First-principles data

Compound, Space group, Case, Theory, Remark, Result
Fe, No. 229, "under (112)[11-1] shear, all other stress components relaxed", PBEsol, past the first instability in PBEsol, deformation energy (24.5% strain in shear) 155.2 meV per atom; deformation energy (28% strain in shear) 193.6 meV per atom; deformation energy (31.5% strain in shear) 234.4 meV per atom; deformation energy (35% strain in shear) 276.9 meV per atom; deformation energy (38.5% strain in shear) 318.9 meV per atom
WC, No. 187, "WC-type, equibiaxial tensile strain in the (11-20) plane, relaxed along the plane normal", r²SCAN, -, E_strain at 0.8% biaxial strain 3.8 meV per atom; E_strain at 2% biaxial strain 23.4 meV per atom; E_strain at 4% biaxial strain 90.3 meV per atom; E_strain at 6% biaxial strain 194.6 meV per atom; E_strain at 8% biaxial strain 330.5 meV per atom; E_strain at 10% biaxial strain 491.5 meV per atom